Simulation summary

crystal & space group & theory & remark & mixing energy relative to Sr2CoPdN and Ba2CoPdN in the P4/mmm structure [meV per atom] \\
\hline
Pd2Co2SrBa3N2 & No. 69 & SG4 & doubtful: the cell and its end members may not have kept one structure & 7.436 \\
PdCoSrBaN & No. 74 & r2SCAN & doubtful: the cell and its end members may not have kept one structure & 16.06 \\